Compound, Space group, System, measured, Functional, Cohesive energy [eV per atom]
orthorhombic Ni2Si, No. 62, with r2SCAN cell and atomic positions, -, RPA, 4.77
RbFeMo2O8, P-3m1, -, -, r²SCAN, 5.37
γ-Sn3N4, -, -, -, r²SCAN, 4.02
B31 RhGe, -, -, -, r2SCAN+rVV10, 5.51
hexagonal Bi3(TeO6)(BO3), No. 173, -, -, r²SCAN, 4.46
hexagonal Ba3NiSb2O9, No. 186, -, -, r²SCAN, 5.02
monoclinic Na7Co2O6, No. 15, -, -, r²SCAN, 3.71
AuCu3-type YPt3, -, -, -, r²SCAN, 6.35
C15 ZrCo2, No. 227, -, -, r²SCAN, 5.26
Rb5Li6B11O22, C2, -, -, r²SCAN, 5.74
orthorhombic MgB4, No. 62, with r2SCAN cell and atomic positions, -, diffusion Monte Carlo, 5.26
orthorhombic MgIn2S4, No. 74, -, -, r²SCAN, 3.66
rock-salt NbC, No. 225, -, "cohesive energy 1570 kJ/mol, or 8.136 eV per atom (B1)", r²SCAN, 7.65
D023 HfAl3, No. 139, -, -, r²SCAN, 4.75
monoclinic Li3NiCoMnO6, No. 5, -, -, r2SCAN+rVV10, 4.88
L12 FeNi3, No. 221, -, -, r2SCAN+rVV10, 5.04
α-AgGaO2, -, -, -, r²SCAN, 4.27
red lead (Pb3O4), -, -, "cohesive energy 3.3927 eV per atom (tetragonal, 0 K)", r²SCAN, 3.97
Al2W3O12, Pbcn, -, -, r²SCAN, 6.43
Ta4AlC3 MAX phase, -, -, -, r2SCAN+rVV10, 8.13
defect chalcopyrite CdGa2S4, I-4, -, -, r²SCAN, 3.48
orthorhombic Pb3Bi2S6, No. 63, -, -, r²SCAN, 3.33
AuTeI, P21/c, -, -, r²SCAN, 2.48
tetragonal Zn3P2S8, No. 118, -, -, r²SCAN, 3.24